Computed values

formula; space group; functional; result
Mo2Os3Si (molybdenum osmium silicide); P63/mmc; LDA; heat of formation 0.07 eV/atom
Ba3Te2O9; R-3c; HSE06; computed band gap 4.68 eV